gas-phase protolysis Pt(CH3)2(cod) + CH3OH → Pt(CH3O)(CH3)(cod) + CH4, cod: 1,5-cyclooctadiene by ωB97X-D3(BJ) → Δ‡S at 298 K and 1 bar (singlet PES, referenced to separated reactants) -177.8 J/(mol K), zero-point energy of the singlet transition state relative to the separated reactants -6.0 kJ/mol
a-SiO2 slab with 4.1 surface OH per nm², reaction O-[C3H9Si]* + Ru(acac)3 → O-Ru(acac)2* + [C3H9Si]acac (Ru(acac)3 = tris(acetylacetonato)ruthenium) at a full inhibitor layer of (dimethylamino)trimethylsilane (bound by SiMe3(NMe2) + H* → SiC3H9* + C2H7N; 2.8 per nm²), less one molecule per cell,, 10 Pa gas pressure, 1.45 nm² cell by transition-state theory on HSE06-D3(BJ)//r2SCAN+rVV10 (remark: not checked against measurements; a higher saddle may lie on the way; crowded by its periodic images; one patch of a glass that a learned potential made; the slab has a lower form; with estimated vibrations) → log10(r_net / s⁻¹) per site at 150 °C, competing reactions neglected -39.5, log10(r_net / s⁻¹) per site at 250 °C, competing reactions neglected -32.9, log10(r_net / s⁻¹) per site at 350 °C, competing reactions neglected -28.4
gas-phase dissociative ionization e⁻ + TaCl3(NEtMe) → TaCl3⁺ + NEtMe + 2 e⁻ by B2GP-PLYP-D3(BJ)//ωB97X-D3(BJ) (remark: not checked against measurements) → thermochemical reaction threshold ΔE(0 K) 11.50 eV
Cu(111)-supported Bi3 cluster, most stable structure located, not reacted with the substrate by GGA-PBEsol (remark: the same calculation in r2SCAN+rVV10 missed its lab check) → binding energy per atom relative to isolated adatoms (positive = bound) 0.30 eV, reaction energy for cluster(N) → cluster(N−1) + isolated adatom, all adsorbed 0.54 eV, binding energy per atom relative to free atoms (positive = bound) 3.56 eV
perfect crystal of fcc Rh, pulled normal to (111) at 0 K with the lateral lattice held and no shear, in its smallest cell, which allows no slip by GGA-PBEsol (remark: not checked against measurements) → ideal tensile strength (maximum normal stress) 44.3 GPa
HfCl(OH)2 + Cl⁺ + 2e⁻ channel in the electron ionization of gas-phase HfCl2(OH)2 by r2SCAN-D4//ωB97X-D3(BJ) (remark: not checked against measurements) → thermochemical reaction threshold ΔE(0 K) 18.34 eV
an O vacancy in amorphous InGaZnO4 of low density (5.53 g/cm³), 168-atom sample no. 6 by r2SCAN + transition-state theory (remark: a learned potential made the glass; not checked against measurements) → defect diffusivity at 100 °C in charge state +2, as log10(D in cm²/s) -17.6, defect diffusivity at 200 °C in charge state +2, as log10(D in cm²/s) -14.2, defect diffusivity at 300 °C in charge state +2, as log10(D in cm²/s) -12.0, defect diffusivity at 400 °C in charge state +2, as log10(D in cm²/s) -10.5
rutile MgF2 (space group P4_2/mnm), Si interstitial by r2SCAN with HSE06 band edges (remark: a lower state may be missing) → q_max (stable charge states) 4 e
regular B-N bond near the interface of h-BN on monolayer WSe2, 1.9 Å into the h-BN from interface 1, total charge 0, reaction: among the atoms of B-N + H2, a step that breaks H-H and forms B-H and N-H by r2SCAN+rVV10 (remark: one path at one site in one model; a more direct path may be much lower; may include a change elsewhere in the stack; not checked against measurements) → forward reaction barrier 1.83 eV, ETS − EFS 0.49 eV
H interstitial near the Al2O3–Si(001) interface, 6.4 Å into the amorphous Al2O3 from interface 2, the lower (001) face of Si against Al2O3, bonded to 1 O at charge +1, bonded to 2 Al at charge -1 by HSE (remark: one site in one model) → spin-only total magnetic moment of the supercell, charge state +1 0.00 μB, d(H–O), shortest bond of the H atom, q = +1 0.971 Å, IAO atomic charge of H for the defect in charge state +1 0.39 e
Al(C2H5) adsorbed on the Al/Ni termination of NiAl(110) by optB88-vdW//rev-vdW-DF2 (remark: the same calculation in rev-vdW-DF2 missed its lab check) → formation energy relative to Al(s), CH4(g) and H2(g) 0.33 eV
RuO4(ads) on bare monoclinic-phase HfO2(-111), molecular adsorbate, areal density 0.76 nm⁻² by RPBE-D3//r2SCAN+rVV10 (remark: not checked against measurements; the gap nearly closes, so it's sensitive to the cell and method) → adsorption energy E_ads (negative = exothermic) -0.59 eV